First-principles data

We ran hybrid DFT (HSE06) on Be replacing Ge (Be_Ge) in chalcopyrite ZnGeP2 (I-42d, #122) (1 in every 10 substituted) and found that its energy of substitution is 1.67 eV. When Nb2MoRu (Fm-3m, #225) is calculated with rev-vdW-DF2, the density of electronic states g(E) within roughly 0.4 eV on either side of the Fermi level is 0.551 states/eV per atom. When MgScNb2N4 (P2/m, #10) is calculated with DFT (r2SCAN), the lattice constant a is 5.328 angstrom, the unit cell dimension b is 3.084 angstrom and the lattice parameter c is 5.484 angstrom. We ran r2SCAN+SOC on As replacing Cu (As_Cu) in Cu2Al3 (P-3m1, #164) (1 in every 12 substituted) and found that its density of electronic states g(E) within roughly 0.4 eV on either side of the Fermi level is 0.252 states/eV per atom. We ran HISS+SOC on the (010) surface of CdHg2S3 (Cc) (6.2 Å film) and found that its E_vac − E_VBM is 6.42 eV. When a neutral Pd self-interstitial (Pd_i) in SrPd3Au2 (P6/mmm, #191) (36-atom host supercell, chemical potentials taken from the elemental phases) is calculated with r2SCAN+SOC (remark: doubtful: it includes the strain energy of another functional's geometry), the defect formation energy is 0.55 eV. We ran DFT-PBEsol on Y2IrSi2(100) (P4/mbm, #127) (12.9 Å thick layer) and found that its surface energy per unit area is 1.69 J/m2. When Ba2SrS3(10-10) (P-3m1, #164) (3.8 Å thick layer) is calculated with HLE17, the E_vac − E_VBM is 4.42 eV. We ran DFT-PBEsol on HfNbMnCo(110) (F-43m, #216) (6.5 Å thick layer) and found that its surface energy per unit area is 2.45 J/m2. When the (110) surface of HfZrAuAg (P4mm) (7.3 Å film) is calculated with DFT-PBEsol, the density of electronic states g(E) within roughly 0.2 eV on either side of the Fermi level is 0.841 states/eV per atom. We ran optPBE-vdW on Sc2InSe (P63/mmc, #194) and found that its density of electronic states g(E) within roughly 0.4 eV on either side of the Fermi level is 0.621 states/eV per atom. When the (110) surface of Mg3ZnAl (C2/m) (8.4 Å film) is calculated with DFT (r2SCAN), the density of electronic states g(E) within roughly 0.2 eV on either side of the Fermi level is 0.436 states/eV per atom. When the (110) surface of Ta3MnRu2 (P4/mmm) (4.3 Å film) is calculated with hybrid DFT (HSE06), the density of electronic states g(E) within roughly 0.2 eV on either side of the Fermi level is 0.566 states/eV per atom. We ran r2SCAN+SOC on the (11-20) surface of CuSiAsS (R3m) (9.4 Å film) (remark: doubtful: it includes the strain energy of another functional's geometry) and found that its surface energy per unit area is 0.64 J/m2. When CdZnGe2As4 (I-4) is calculated with DFT (r2SCAN), the lattice constant a is 5.821 angstrom, the lattice parameter c is 11.29 angstrom, the D_calc is 5.404 g/cc, the mean distance to the closest neighbouring atom is 2.469 angstrom and the average distance from Ge to its 4 nearest neighbors is 2.448 angstrom. When HfPtPdCu (I-4m2, #119) is calculated with DFT (r2SCAN), the lattice constant a is 3.989 angstrom and the lattice parameter c is 7.721 angstrom. We ran hybrid DFT (HSE06) on a (101)-oriented slab of NbPd (film thickness ~9 Å, {111}-oriented with respect to the parent cubic axes, Ta in place of the outermost Nb) and found that its work function Φ is 4.76 eV. We ran mBEEF on YNiIn2(001) (Cmcm, #63) (3.6 Å thick layer) (remark: doubtful: it includes the strain energy of another functional's geometry) and found that its surface energy per unit area is 1.32 J/m2. When Sb replacing Ga (Sb_Ga) in Ta2GaC MAX phase (1 in every 8 substituted) is calculated with DFT (r2SCAN) (remark: doubtful), the energy of substitution is 1.24 eV. We ran rMS-RPBEl on Mo replacing vanadium (Mo_V) (13-fold site) in V2P (Pnma, #62) (1 in every 16 substituted) and found that its density of electronic states g(E) within roughly 0.4 eV on either side of the Fermi level is 0.769 states/eV per atom. When a neutral W vacancy (V_W) in W4Mo (I4/m, #87) (25-atom supercell, W-rich conditions) is calculated with DFT (LDA) (remark: doubtful: it includes the strain energy of another functional's geometry), the defect formation energy is 3.81 eV. When Ti2MoWGe4Si4 (C222, #21) is calculated with DFT (r2SCAN), the bulk modulus K is 155 GPa. When Hf2WCr3 (R-3m, #166) is calculated with DFT (LDA), the density of electronic states g(E) within roughly 0.4 eV on either side of the Fermi level is 0.652 states/eV per atom. When LaPtPdIn (R3m, #160) is calculated with HISS, the density of electronic states g(E) within roughly 0.4 eV on either side of the Fermi level is 0.409 states/eV per atom. When a (110)-oriented slab of ScPtSn (around 9 angstroms thick, outermost platinum swapped out for gold) is calculated with DFT-PBEsol, the mean distance to the closest neighbouring atom is 2.695 angstrom, the thickness between the outermost atoms is 7.028 angstrom and the substituent–host NN distance in the slab is 2.710 angstrom. We ran MS-PBEl on SrCaYAgSe4 (P2/m, #10) and found that its theoretical VBM–CBM gap is 1.28 eV. When the (001) surface of lapieite (CuNiSbS3) (12.1 Å thick layer) is calculated with hybrid DFT (HSE06), the theoretical VBM–CBM gap is 1.75 eV. When a neutral N self-interstitial (N_i) in Ga5AlN4P2 (R3, #146) (supercell size: 24 atoms) is calculated with GW (G0W0@r2SCAN), the theoretical widest gap in the density of states around EF is 1.291 eV and the theoretical energy separation between the highest filled and lowest empty states is 1.291 eV. We ran GFN1-xTB (tight binding) on Nb2MoSe6 (P-1, #2) (remark: doubtful: it relaxed to a cell whose proportions differ from the given one's by over 8%) and found that its density of electronic states g(E) within roughly 0.4 eV on either side of the Fermi level is 0.639 states/eV per atom. When Cd substituting for Ta in AlB2-type TaB2 (P6/mmm) (1 in 24) is calculated with DFT-PBEsol, the energy of substitution is 4.68 eV. We ran r2SCAN+rVV10+SOC on SrPtAs(110) (I41md, #109) (13.6 Å thick layer) and found that its work function Φ is 3.61 eV. We ran DFT-PBEsol on RbNbCl6(11-20) (R-3m, #166) (9.6 Å thick layer) and found that its surface energy per unit area is 0.02 J/m2.